DFT results

In2GaAsSb2 in P-4m2, no. 115, neutral In-on-Ga antisite defect, 24-atom cell, from the pure elements; DFT-PBEsol; formation energy E_f 0.13 eV
V2Cr3 in I4/mmm, neutral V-on-Cr antisite (14-fold site), 25-atom cell, V-rich; SCAN (remark: doubtful: it includes the strain energy of another functional's geometry); formation energy E_f -0.10 eV
CdSn2I6 in C2/m, neutral I interstitial, 27-atom cell, from the pure elements; HSE06+D3(BJ) (remark: doubtful: it includes the strain energy of another functional's geometry); formation energy E_f 0.66 eV
BaAuZn2Ge in I4mm, no. 107, neutral Ba-site vacancy, 25-atom cell, from the pure elements; r2SCAN-L (remark: doubtful: it includes the strain energy of another functional's geometry); formation energy E_f 3.12 eV
Ca4Ni3Bi8 in P-4m2, neutral Bi vacancy (site 1 of 4), 30-atom cell, from the pure elements; DFT-r2SCAN (remark: doubtful: the cells may differ in a second way, such as a distortion that only some of them made, so their differences needn't come from the stated change); formation energy E_f 0.64 eV
MoCo5 in R-3c, no. 167, neutral Mo-site vacancy, 36-atom cell, Mo-rich; SevenNet-0 (machine-learned potential); formation energy E_f 1.98 eV
PbSi2C3 in P3m1, no. 156, neutral C-site vacancy (site 4 of 6), 36-atom cell, from the pure elements; rSCAN (remark: doubtful: it includes the strain energy of another functional's geometry); formation energy E_f 4.09 eV
Mo2Ru2CN in Pm, no. 6, neutral N-on-Ru antisite defect (next to 2 C and 1 N), 36-atom cell, from the pure elements; TM (remark: doubtful: it includes the strain energy of another functional's geometry); formation energy E_f 1.73 eV